At the HSE06 level, VTa2C3 [P-3m1, trigonal] shows a softest optical mode frequency at q = 0 (negative if unstable) of 105.4 cm-1.

According to HSE06, ordered Sc0.75Ga0.25N [Cmmm, orthorhombic] (-1.5% biaxial strain in the (010) plane) has a calculated smallest direct gap of 1.570 eV.

At the HSE06 level, Ta3In [P4/mmm] (+2.4% biaxial strain in the (100) plane, other dimensions held) shows a softest optical mode frequency at q = 0 (negative if unstable) of 101.4 cm-1.

At the HSE06 level, ZnNiF4 [I-4, tetragonal] shows a largest atomic spin magnetic moment of 1.763 Bohr magnetons.

At the PET-MAD-S 1.6 (machine-learned potential) level, GaKSi [P-6m2, hexagonal] shows an isotropic shear modulus μ (Hill approximation) of 28.40 GPa, a Young's modulus (Voigt–Reuss–Hill average) of 67.54 GPa, a c11 of 115.6 GPa, a c12 of 28.33 GPa, a c13 of 7.06 GPa and a c33 of 47.53 GPa.

According to LDA, CaSnS2 [P4/mmm] (-1.5% biaxial strain in the (001) plane) has an E(ε) − E(0) of 5.726 meV per atom and an average in-plane stress (tensile positive) of -2.820 GPa.

According to MACE-MPA-0 (machine-learned potential), GaAuO2 [R-3m, rhombohedral] (at 10 GPa) has an average volume per atom of 11.8 Å³ per atom.

At the r2SCAN level, Ti2TaMo3 [Cmmm] (+1% uniaxial strain along [100]) (remark: without LO-TO splitting) shows a highest phonon wavenumber at q = 0 (without LO–TO splitting) of 257 cm-1.

At the r2SCAN+D3(BJ)-ATM level, Cd5SSeTe3 [R3m] shows a calculated bandgap energy of 0.60 eV.

According to PBEsol+DMFT, inverse Heusler AlFeMn2 [F-43m, cubic] has a long-time d-shell moment in the paramagnet (maximum over sites) of 2.072 Bohr magnetons and a maximum instantaneous local moment of a d shell of 2.663 Bohr magnetons.

According to r2SCAN, MgH4O2Br2 [C2/m] has a formation enthalpy of -1.36 eV atom⁻¹.

According to HSE06, WP2 [Immm] has a DOS within ~0.2 eV of E_F of 0.361 states/eV per atom.